With r²SCAN, we obtain for AcTiGe3 (P63/mmc) a bulk modulus B of 92 GPa.
With r²SCAN, we obtain for defect chalcopyrite CdIn2Te4 (I-4) a shear modulus G of 14 GPa and a Young's modulus of 35 GPa.